With DFT-LDA, we obtain for tetragonal (P42/nmc) ZrO2 doped with 6.25 at.% Ce (cation basis) (clamped to the polar phase's (001) plane at 0% biaxial strain, in its own lowest orientation, one quasi-random Zr30Ce2O64 cell) (remark: not checked against measurements) a calculated band gap (counting any defect levels) of 2.52 eV.